r²SCAN predicts that monoclinic KNaO$_{3}$Si (P2$_{1}$, #4) has a mass density of 2.67 g/cm³, a formation energy with respect to competing phases of 15 meV atom⁻¹ and an atomization energy per atom of 5.05 eV/atom.
GGA-PBEsol gives hexagonal sodium hexafluorozirconate (Na$_{2}$ZrF$_{6}$) (P$\bar{6}$2m, #189) a heat of formation of -3.3 eV/atom.
PBEsol gives GaN: GaN with 2 C added and 1 N removed, structure 3bdb6b a total energy change from the initial state of 0.47 eV.
r²SCAN gives Pd8Sb (I4/mmm) a mass density of 11.65 g/cm³, a formation energy with respect to competing phases of 1 meV atom⁻¹, an atomization energy per atom of 4.14 eV/atom and a N(E$_{F}$) of 0.99 per eV per atom.